formula; space group; system; theory; remark; result
wurtzite GaN; P6_3mc; Re dopant on a Ga site (Re_Ga), charge state +2, 2 unpaired electrons, free-carrier scattering neglected, directionally averaged; PBEsol (partly with r2SCAN force constants) + T-matrix and Boltzmann transport; "the same calculation in r2SCAN missed its lab check on dopants that give free carriers; the defect's scattering is probably a little low; leaves out scattering by the defect's spin or reorientation; from a small supercell, whose images affect the defect strongly"; "threshold defect concentration (10% decrease in lattice thermal conductivity κ_lat, 300 K) 3.1e+18 per cm³; threshold defect concentration (50% decrease in lattice thermal conductivity κ_lat, 300 K) 4.7e+19 per cm³"
zinc-blende ZnSe; F-43m; As on Zn's site, charge +1, no free-carrier scattering; r2SCAN + T-matrix and Boltzmann transport; "this method missed its lab check on dopants that give free carriers; the defect's scattering is probably a little low"; "threshold defect concentration (10% decrease in lattice thermal conductivity κ_lat, 300 K) 9.9e+18 per cm³; threshold defect concentration (50% decrease in lattice thermal conductivity κ_lat, 300 K) 1.8e+20 per cm³"
α-Ga2O3; R-3c; La on Ga's site, neutral, La relaxed off the site, averaged over directions; r2SCAN + T-matrix and Boltzmann transport; "this method missed its lab check; the change in the bonds probably reaches beyond the atoms calculated"; "threshold defect concentration (10% decrease in lattice thermal conductivity κ_lat, 300 K) 4.4e+19 per cm³; threshold defect concentration (50% decrease in lattice thermal conductivity κ_lat, 300 K) 9.6e+20 per cm³"
cubic ZnTe; -; Ge dopant on a Zn site (Ge_Zn), uncharged; PBEsol (partly with r2SCAN force constants) + T-matrix and Boltzmann transport; "the same calculation in r2SCAN missed its lab check; from a small supercell, whose images affect the defect strongly"; "threshold defect concentration (10% decrease in lattice thermal conductivity κ_lat, 300 K) 4.8e+17 per cm³; threshold defect concentration (50% decrease in lattice thermal conductivity κ_lat, 300 K) 2e+19 per cm³"
B4 ZnO; -; vanadium dopant on a Zn site, charge state +1, 2 unpaired electrons, free-carrier scattering neglected, directionally averaged; r2SCAN + T-matrix and Boltzmann transport; "this method missed its lab check on dopants that give free carriers; the defect's scattering is probably a little low; leaves out scattering by the defect's spin or reorientation"; threshold defect concentration (10% decrease in lattice thermal conductivity κ_lat, 300 K) 1.1e+20 per cm³
zinc-blende BP; F-43m; interstitial Co, charge +1, 2 unpaired electrons, no free-carrier scattering; HSE06 (partly with r2SCAN force constants) + T-matrix and Boltzmann transport; "the same calculation in r2SCAN missed its lab check on dopants that give free carriers; leaves out scattering by the defect's spin or reorientation; from a small supercell, whose images affect the defect strongly"; "threshold defect concentration (10% decrease in lattice thermal conductivity κ_lat, 300 K) 1.9e+18 per cm³; threshold defect concentration (50% decrease in lattice thermal conductivity κ_lat, 300 K) 3.9e+19 per cm³"
GaInZnO4; R3m; Pb dopant on an In site (Pb_In), orientationally averaged, ordered configuration, +1 charge state, without scattering by free carriers; PBEsol (partly with r2SCAN force constants) + T-matrix and Boltzmann transport; "the same calculation in r2SCAN missed its lab check on dopants that give free carriers; the defect's scattering is probably a little low; the real, disordered material conducts heat much less well"; threshold defect concentration (10% decrease in lattice thermal conductivity κ_lat, 300 K) 8e+19 per cm³
cubic diamond (C); -; Ni at a substitutional site (Ni_C), defects of charge +2, ignoring scattering from mobile carriers; r2SCAN + T-matrix and Boltzmann transport; this method missed its lab check on dopants that give free carriers; "threshold defect concentration (10% decrease in lattice thermal conductivity κ_lat, 300 K) 1.6e+18 per cm³; threshold defect concentration (50% decrease in lattice thermal conductivity κ_lat, 300 K) 2.5e+19 per cm³"
zinc blende InAs; -; Pb dopant on an In site (Pb_In), defects of charge +1, ignoring scattering from mobile carriers; PBEsol (partly with r2SCAN force constants) + T-matrix and Boltzmann transport; "the same calculation in r2SCAN missed its lab check on dopants that give free carriers; the defect's scattering is probably a little low; the host's gap nearly or wholly closes in this functional"; "threshold defect concentration (10% decrease in lattice thermal conductivity κ_lat, 300 K) 2.1e+19 per cm³; threshold defect concentration (50% decrease in lattice thermal conductivity κ_lat, 300 K) 4.2e+20 per cm³"
3C-SiC; F-43m; W on Si's site, neutral, 2 unpaired electrons; HSE06 (partly with r2SCAN force constants) + T-matrix and Boltzmann transport; "the same calculation in r2SCAN missed its lab check; leaves out scattering by the defect's spin or reorientation; from a small supercell, whose images affect the defect strongly"; "threshold defect concentration (10% decrease in lattice thermal conductivity κ_lat, 300 K) 2.3e+18 per cm³; threshold defect concentration (50% decrease in lattice thermal conductivity κ_lat, 300 K) 4.1e+19 per cm³"
zinc blende AlP; F-43m; Ta dopant on an Al site (Ta_Al), defects of charge +2, ignoring scattering from mobile carriers; r2SCAN + T-matrix and Boltzmann transport; "this method missed its lab check on dopants that give free carriers; the defect's scattering is probably a little low"; "threshold defect concentration (10% decrease in lattice thermal conductivity κ_lat, 300 K) 1.4e+18 per cm³; threshold defect concentration (50% decrease in lattice thermal conductivity κ_lat, 300 K) 3.3e+19 per cm³"
zinc blende AlSb; -; Cu interstitial (Cu_i), defects of charge +1, ignoring scattering from mobile carriers; PBEsol (partly with r2SCAN force constants) + T-matrix and Boltzmann transport; "the same calculation in r2SCAN missed its lab check on dopants that give free carriers; the defect's scattering is probably a little low; rough, as an atom is too loosely held to be harmonic"; "threshold defect concentration (10% decrease in lattice thermal conductivity κ_lat, 300 K) 1.1e+19 per cm³; threshold defect concentration (50% decrease in lattice thermal conductivity κ_lat, 300 K) 1.7e+20 per cm³"